r2SCAN meta-GGA predicts that the scandium monocarbide (210) surface (space group #62) has a WF of 3.47 eV.
r2SCAN meta-GGA gives the (010) surface of Zr3OsO (space group Cmcm) a WF of 3.38 eV.
r2SCAN meta-GGA gives the Mg2OsCu3 (21-31) surface (space group #166) a WF of 4.03 eV.
r2SCAN meta-GGA predicts that the (100) surface of Y5Ir3 (space group P4/ncc) has a WF of 3.22 eV.
DFT (PBEsol) predicts that the (151) surface of NbMoB (space group Cmcm) has a WF of 3.93 eV.
r2SCAN meta-GGA gives the (103) surface of SrRh2P2 (space group I4/mmm) a WF of 3.92 eV.
r2SCAN meta-GGA predicts that the Hf2TiN2 (130) surface (space group #71) has a WF of 2.97 eV.
r2SCAN meta-GGA gives the (11-2) surface of Fe2CoAl8 (space group C2/m) a WF of 4.46 eV.